{"formula": "diffusion of Cu along the Σ11 (113)[1-10] symmetric tilt GB in fcc Rh", "xc": "r²SCAN", "remark": "this method missed its lab check", "solute segregation energy from the preferred site in bulk rhodium (negative for binding) [eV]": -0.13}